Simulation summary

At the r²SCAN+rVV10 level, Sb2SeSI2 (Pm) shows a calculated Eg of 1.40 eV.
At the r2SCAN level, ZrAuZn4 (P6/mmm) (remark: metallic, and in good metals electrons carry most of the heat) shows a Pugh ratio (K/G) of 2.51, a compressional wave velocity of 4.34 km/s, a shear sound velocity of 2.21 km/s, an average elastic wave velocity vm of 2.48 km/s, a Debye temperature of 293 K and a minimum lattice thermal conductivity of 0.77 W/m·K.
At the r2SCAN level, the Sc-Fe-Ru compound Sc6FeRu5 (No. 71) shows a free-carrier plasma frequency of 4.31 eV, a √⟨v_F²⟩ of 4.48 ×10⁵ m/s, a product of electrical resistivity ρ and carrier mean free path λ of 13.0 ×10⁻¹⁶ Ω m², a minimum plasma frequency of 3.20 eV, a maximum plasma frequency of 5.56 eV and a ρ0λ along the best axis of 8.57 ×10⁻¹⁶ Ω m².
According to r²SCAN+rVV10, ordered W0.5Mo0.5Se2 (No. 187) has an electron mass m* in the basal (ab) plane of 0.65 m0 and an electron effective mass along [001] of 0.95 m0.
At the r2SCAN level, ordered Ba0.1875Ca0.8125 (No. 38) shows a bulk resistivity times mean free path along the axis where the product is largest of 49.8 ×10⁻¹⁶ Ω m² and a degree of transport spin polarisation of -4 %.
According to r²SCAN+rVV10, the potassium thallium beryllium chloride KTlBe2Cl6 (No. 15) has a mean energy of the filled chlorine 3p states measured from the valence band edge of -1.81 eV.
At the r2SCAN level, the lanthanum palladium scandium sulfide LaPdScS3 (No. 11) shows a second-order elastic constant C44 of 40.4 GPa, a second-order elastic constant C55 of 22.3 GPa, a second-order elastic constant C66 of 65.4 GPa, a second-order elastic constant C15 of -8.9 GPa, a second-order elastic constant C25 of 5.1 GPa and a second-order elastic constant C35 of -5.2 GPa.
According to r²SCAN+rVV10, Cr2GeVTe6 (No. 146) has a mean Cr Bader volume of 12.5 Å³, a mean Ge Bader volume of 18.1 Å³, a mean V Bader volume of 12.1 Å³ and a mean Te Bader volume of 34.1 Å³.